Formula; Case; Method; Remark; Result
amorphous In-Ga-Zn oxide (In:Ga:Zn = 2:1:1); "O atom (bonded to 1 In, 1 Ga and 1 Zn; 2.72 Å from the defect) at interstitial H (charge +1; as a hydroxyl; nearest metals Zn at 2.5 Å, In at 2.6 Å, In at 2.7 Å, In at 2.9 Å and In at 3.2 Å)"; HSE06 on r2SCAN geometries; "such values missed their lab check; a learned potential made the glass"; nuclear quadrupole coupling constant C_Q of ¹⁷O 4.50 MHz
amorphous InGaZnO4 (cooled at 3 K/ps); "O atom (bonded to 1 Ga and 3 Zn; 2.92 Å from the defect) at interstitial H (charge +1; as a hydroxyl; nearest metals Ga at 2.5 Å, Zn at 2.7 Å, Zn at 2.7 Å, In at 2.8 Å and Zn at 2.8 Å)"; HSE06 on r2SCAN geometries; "such values missed their lab check; a learned potential made the glass"; nuclear quadrupole coupling constant C_Q of ¹⁷O 2.81 MHz
amorphous In-Ga-Zn oxide (In:Ga:Zn = 1:1:2); O atom (bonded to 2 In and 1 Ga at 1.85 to 2.15 Å), defect-free, quenched sample 2; r2SCAN with semicore states; "such values missed their lab check; a learned potential made the glass"; nuclear quadrupole coupling constant C_Q of ¹⁷O 4.32 MHz
amorphous In-Ga-Zn-O (In:Ga:Zn = 1:3:2); "O atom (bonded to 2 Ga and 1 Zn; 2.47 Å from the defect) at an O vacancy (charge +2; the missing O was bonded to 1 In and 3 Ga; nearest metals Ga at 2.2 Å, In at 2.3 Å, Ga at 2.5 Å, Ga at 2.6 Å and Ga at 3.0 Å)"; r²SCAN; "such values missed their lab check; a learned potential made the glass"; "nuclear quadrupole coupling constant C_Q of ¹⁷O -5.73 MHz; asymmetry parameter of the nuclear quadrupole interaction 0.86"
glassy In2O3; O atom (bonded to 4 In at 2.07 to 2.21 Å), defect-free, quenched sample 1; r2SCAN with semicore states; "such values missed their lab check; a learned potential made the glass"; nuclear quadrupole coupling constant C_Q of ¹⁷O -1.56 MHz
amorphous In-Ga-Zn-O (In:Ga:Zn = 2:2:1); "O atom (bonded to 1 In, 1 Ga and 1 Zn; 2.11 Å from the defect) at interstitial H (charge -1; as a hydroxyl; nearest metals Zn at 2.4 Å, Zn at 2.5 Å, In at 2.8 Å, In at 2.9 Å and In at 2.9 Å)"; LAK on r2SCAN geometries; "such values missed their lab check; a learned potential made the glass; metals trap two of the electrons, and in HSE06 such forms are almost never as stable as charge +1; includes a lasting rearrangement of the glass"; nuclear quadrupole coupling constant C_Q of ¹⁷O 4.82 MHz
glassy Ga2O3; O atom (bonded to 3 Ga at 1.82 to 1.97 Å), defect-free, quenched sample 3; LAK on r2SCAN geometries; "such values missed their lab check; a learned potential made the glass"; nuclear quadrupole coupling constant C_Q of ¹⁷O 4.85 MHz
amorphous indium gallium oxide with an atomic In:Ga ratio of 1:2; "O atom (bonded to 1 In and 2 Ga; 2.82 Å from the defect) at an O vacancy holding one H (charge +1; as H on metal; the missing O was bonded to 1 In and 3 Ga; nearest metals Ga at 2.1 Å, Ga at 2.1 Å, In at 2.2 Å, Ga at 2.4 Å and Ga at 3.2 Å)"; r²SCAN; "such values missed their lab check; a learned potential made the glass"; "nuclear quadrupole coupling constant C_Q of ¹⁷O 4.98 MHz; asymmetry parameter of the nuclear quadrupole interaction 0.13"
amorphous In-Ga-Zn-O (In:Ga:Zn = 4:2:3); "O atom (bonded to 2 In and 1 Zn; 2.88 Å from the defect) at interstitial H (charge -1; as a hydroxyl; nearest metals Zn at 2.6 Å, In at 2.6 Å, In at 2.7 Å, Ga at 2.8 Å and Ga at 3.1 Å)"; LAK on r2SCAN geometries; "such values missed their lab check; a learned potential made the glass; it may ionize in a larger cell; metals trap two of the electrons, and in HSE06 such forms are almost never as stable as charge +1"; nuclear quadrupole coupling constant C_Q of ¹⁷O 4.97 MHz
amorphous In-Ga-Zn-O (In:Ga:Zn = 4:1:1); "O atom (bonded to 3 In and 1 Zn; 3.85 Å from the defect) at interstitial H (charge +1; as a hydroxyl; nearest metals Ga at 2.4 Å, In at 2.6 Å, In at 2.6 Å, In at 2.9 Å and Ga at 3.2 Å)"; HSE06 on r2SCAN geometries; "such values missed their lab check; a learned potential made the glass"; nuclear quadrupole coupling constant C_Q of ¹⁷O -4.69 MHz